Within r2SCAN, the (110) surface plane of Ba$_{2}$MgSeO$_{6}$ (Fm$\bar{3}$m, no. 225) (thickness t = 5.6 Å) is found to have an E$_{vac}$ − E$_{VBM}$ of 5.5 eV.